Within rev-vdW-DF2//r2SCAN+rVV10, the reaction [C5H14NSi]* + Ta(NtBu)(NMe2)3 → NMe2* + [C5H14NSi]Ta(NtBu)(NMe2)2* (Ta(NtBu)(NMe2)3 = (tert-butylimido)tris(dimethylamido)tantalum) at a full inhibitor layer of (dimethylamino)trimethylsilane (bound by SiMe3(NMe2) → SiC5H14N* + ½ H2; 2.0 per nm²) on bare tungsten(110) (1.48 nm² surface unit cell) (remark: not checked against measurements; from a constrained structure, not a true saddle) is found to have a transition-state energy referenced to the reactants at infinite separation of 2.17 eV and an activation energy from the adsorbed state of 2.80 eV.